Computed values

| compound | symmetry | theory | shear modulus G [GPa] | elastic modulus (E) [GPa] |
|---|---|---|---|---|
| orthorhombic SrO₃ | Aea2 | r2SCAN+rVV10 | 21 | 58 |
| hexagonal DyCo₄B | P6/mmm | r2SCAN | 77 | 201 |
| trigonal HgP₂ | P3̄m1 | r2SCAN+D4 | 16 | 42 |
| Mn2FeAl4 | C2/m | r2SCAN | 68 | 170 |
| CuNpS2 | P21/c | r2SCAN | 43 | 109 |
| Zr2CoGa8 | P4/mmm | r2SCAN | 52 | 136 |
| trigonal MgNiTe₂ | P3̄m1 | r2SCAN | 28 | 73 |
| rhombohedral ZrB | R3̄m | r2SCAN+D4 | 93 | 235 |